DFT results

Q: What does DD-RSH-CAM with spin-orbit coupling give for LaZnPO in R-3m?
A: The calculated band-gap energy is 2.19 eV.
When LaZnPO (phase not stated) is measured, the optical gap is 1.7 eV (direct allowed; weak absorption tail below 3 eV, assigned with bulk data and calculations, optical absorption).